Computed values

formula; space group; system; method; remark; maximum stable charge [e]
monoclinic HfO2; P21/c; C on O's site next to Ta on Hf's site; HSE06 hybrid DFT; "C_O–Ta_Hf(+7) may not be converged; shallow levels aren't counted"; 7